DFT results

OH adsorbed on Mo(321) precovered with 1.2 C6H6 per nm², 1.67 nm² cell
functional: r2SCAN+rVV10//rev-vdW-DF2
remark: the same calculation in rev-vdW-DF2 missed its lab check on clean surfaces; the clean surface's cell may differ in width
change in adsorption energy from the clean surface (positive if weaker): 0.09 eV

atomic-O-covered Al-terminated D023-ZrAl3(110) surface, periodic surface cell of 1.47 square nanometres
functional: rev-vdW-DF2
remark: the surface itself rearranges
work function (21.1 per nm²): 5.27 eV
work function (21.8 per nm²): 5.06 eV
mean Bader charge per adsorbate (21.8 per nm²): -1.63 e

amorphous Ga2O3, Ga atom (bonded to 4 O at 1.82 to 1.88 Å), defect-free, quenched sample 8
functional: LAK on r2SCAN geometries
remark: such values missed their lab check; a learned potential made the glass
quadrupole coupling C_Q of ⁷¹Ga: 11.7 MHz

the reaction SiH3N(CH3)2* → SiH2N(CH3)2* + H* on Si-terminated PtSi(011) (axes b < a < c) precovered with 15.8 Si per nm², 1.58 nm² cell
functional: harmonic transition-state theory on r2SCAN+rVV10//rev-vdW-DF2
remark: the same calculation in rev-vdW-DF2 missed its lab check on clean surfaces' barriers; the surface itself rearranges; the search may have missed a lower arrangement of the layer; may be too fast, as any rise to the separated fragments isn't counted
log10 of the forward rate constant in s⁻¹ (200 °C): 5.4
log10 of the forward rate constant in s⁻¹ (300 °C): 6.6
log10 of the forward rate constant in s⁻¹ (400 °C): 7.5
log10 of the reaction probability per collision from the gas (300 °C): -1.9